Simulation summary

When the initial uptake of MoCl5 after the inhibitor pyridine (100 Pa; a layer with a one-molecule gap in each cell wherever it stays) on pristine Cu(111) compared to a-SiO2 with a surface OH density of 4.1 per nm² (precursor pressure of 10 Pa) is calculated with transition-state theory on r2SCAN+rVV10 (no better than guessing on published processes) (remark: this method missed its lab check on sticking probabilities; first steps on ideal surfaces, not a film's selectivity; one patch of a glass that a learned potential made; the slab has a lower form; this approach missed its lab check on selectivity), the log10[uptake rate on Cu(111) / uptake rate on SiO2] at 250 °C is 1.0, the log10[uptake rate on Cu(111) / uptake rate on SiO2] at 400 °C is 1.8 and the log10[uptake rate on Cu(111) / uptake rate on SiO2] at 550 °C is 2.2.